Calculated properties

compound, functional, remark, result
Cl substituting for an inner S atom in freestanding single-layer TiS₃, HSE06, -, lowest-energy charge state for a mid-gap Fermi level 1 e; most positive stable charge state 1 e; minimum stable defect charge q_min 0.00 e
Si adatom on a freestanding WSi₂N₄ monolayer, r2SCAN+rVV10, -, lowest-energy charge state for a mid-gap Fermi level 0.00 e
Mg substitutional at the S site of freestanding single-layer 2H-MoS₂, HSE06, -, lowest-energy charge state for a mid-gap Fermi level 0.00 e; most positive stable charge state 1 e; minimum stable defect charge q_min -1 e
Co on Zr's site in free-standing monolayer 1T-ZrSe2, dielectric-dependent range-separated hybrid r2SCAN, -, lowest-energy charge state for a mid-gap Fermi level -1 e; most positive stable charge state 0.00 e; minimum stable defect charge q_min -2 e
Cl on N's site beside Cl on N's site in free-standing monolayer h-BN, HSE06, -, lowest-energy charge state for a mid-gap Fermi level 0.00 e; most positive stable charge state 0.00 e; minimum stable defect charge q_min -1 e
Te adatom on free-standing monolayer 2H-WSe₂, dielectric-dependent range-separated hybrid r2SCAN, a charge is only barely stable, lowest-energy charge state for a mid-gap Fermi level 0.00 e; most positive stable charge state 1 e; minimum stable defect charge q_min -1 e
Ag on Mo's site in free-standing monolayer 2H-MoTe2, r2SCAN+rVV10, -, lowest-energy charge state for a mid-gap Fermi level 0.00 e
OH on Te's site in free-standing monolayer GaTe, r2SCAN+rVV10, -, lowest-energy charge state for a mid-gap Fermi level 0.00 e
Zn_Sn paired with an adjacent V_S in unsupported monolayer 1T-SnS₂, rev-vdW-DF2, -, lowest-energy charge state for a mid-gap Fermi level 0.00 e
boron interstitial embedded in the layer of an unsupported 1T-HfS₂ monolayer, dielectric-dependent range-separated hybrid r2SCAN, a further charge may be stable, lowest-energy charge state for a mid-gap Fermi level 1 e; most positive stable charge state 2 e; minimum stable defect charge q_min -1 e
Ni_ads on free-standing monolayer puckered SnS, dielectric-dependent range-separated hybrid r2SCAN, a charge is only barely stable, lowest-energy charge state for a mid-gap Fermi level 0.00 e; most positive stable charge state 2 e; minimum stable defect charge q_min -2 e